Calculated properties

With GGA-PBEsol, we obtain for Co1 La1 Ni4 in Cmmm a V/N of 13.7 Å³ per atom.
With SevenNet-0 (machine-learned potential), we obtain for stannite Ag2ZnSiSe4 in I-42m a V/N of 25.1 Å³ per atom.